Simulation summary

1. tetragonal AgCuCa10 (space group I4/mmm, tetragonal): BLYP (remark: doubtful: it includes the strain energy of another functional's geometry) energy relative to the composition-weighted average of Ca5Ag and Ca5Cu in their P4/mmm forms 2.441 meV per atom